Computed values

1. Pb3HgTe4 in P4/mmm, #123, 6 GPa: r²SCAN lattice parameter a 4.384 Å, c-axis length 12.44 Å, ρ 9.257 g/cc, average nearest-neighbor distance 3.073 Å, shortest bond length from Hg to its first coordination sphere 3.054 Å, longest Hg bond length in the first coordination shell 3.100 Å
2. MgCd3Zn2Se6 in Cm, #8, -1.5% (001) biaxial strain: r²SCAN lattice parameter a 15.38 Å, cell parameter along the b axis 4.132 Å, c-axis length 10.18 Å, ρ 5.146 g/cc, average nearest-neighbor distance 2.516 Å, shortest bond length from Mg to its first coordination sphere 2.537 Å